Simulation summary

We ran r2SCAN on Nb<sub>3</sub>Ru<sub>2</sub>Al<sub>7</sub> (space group Fmmm) (biaxially strained by -0.5% in the (100) plane) and found that its a is 5.487 angstrom, its lattice constant b is 8.152 angstrom, its unit cell dimension c is 16.45 angstrom, its calculated density is 6.044 g/cm3, its average nearest-neighbor distance is 2.716 angstrom and its shortest bond length from Al to its first coordination sphere is 2.721 angstrom.

We ran PBEsol on MgS (space group P63mc) and found that its a is 4.003 angstrom, its unit cell dimension c is 26.02 angstrom, its calculated density is 2.074 g/cm3, its average nearest-neighbor distance is 2.446 angstrom, its shortest bond length from Mg to its first coordination sphere is 2.443 angstrom and its largest Mg–ligand distance in the first coordination shell is 2.451 angstrom. Measurements on MgS (cubic, Fm-3m) find a density of 2.68 g/cm³ (theoretical density).

When Tl<sub>2</sub>AgAsI<sub>6</sub> (space group Fm-3m) (pressurized to 2 GPa) is calculated with PBE, the a is 11.36 angstrom, the calculated density is 6.127 g/cm3, the average nearest-neighbor distance is 3.060 angstrom and the ⟨d<sub>NN</sub>⟩ (Tl site, 12-fold coordination) is 4.017 angstrom.

When a sheet of ZrSnSe2Te2 is calculated with PBEsol, the a is 3.804 angstrom, the lattice constant b is 6.951 angstrom, the average nearest-neighbor distance is 2.773 angstrom, the out-of-plane distance between the outermost atoms is 3.675 angstrom, the shortest bond length from Sn to its first coordination sphere is 2.799 angstrom and the largest Sn–ligand distance in the first coordination shell is 2.902 angstrom.